TiN(111) bearing a full monolayer of O on the next N sites, one third of them capped with H, vs. amorphous HfO2 at 6.7 OH/nm², initial uptake of MoO2Cl2 after the inhibitor acetylacetone (enol) (100 Pa; a layer with a one-molecule gap in each cell wherever it stays), precursor pressure of 10 Pa / transition-state theory on r²SCAN+rVV10 (no better than guessing on published processes) (remark: this method missed its lab check on sticking probabilities; first steps on ideal surfaces, not a film's selectivity; one patch of a glass that a learned potential made; the limits are for a further step that takes 1 s or no time; this approach missed its lab check on selectivity; uptake on HfO2 is rough; uptake on oxidised TiN is rough) / lower limit of log10 of the uptake rate on oxidised TiN over that on HfO2 (250 °C): -1.5 / lower limit of log10 of the uptake rate on oxidised TiN over that on HfO2 (400 °C): -2.1 / upper limit of log10 of the uptake rate on oxidised TiN over that on HfO2 (250 °C): 0.0 / upper limit of log10 of the uptake rate on oxidised TiN over that on HfO2 (400 °C): 0.1
2H-MoS2:V (P63/mmc, [V] = 3.7×10²⁰ cm⁻³, 2% of Mo sites), layered bulk crystal, periodic neutral dopants, pristine r2SCAN+rVV10 cell, no SOC / LAK on r²SCAN+rVV10 geometries (remark: not checked against measurements) / number of free holes per dopant: 1